AuBi2As, (11-20) film, about 10 Å thick (on the ordered crystal's own axes), with Ag for the outermost Au; vdW-DF3-opt1; density of states within about 0.2 eV of the Fermi level: 0.440 states/eV per atom
MgLa2Al(110) surface (#123), 10.7 Å thick film; LDA (remark: doubtful: the cells may differ in a second way, such as a distortion that only some of them made, so their differences needn't come from the stated change); density of states within about 0.2 eV of the Fermi level: 1.210 states/eV per atom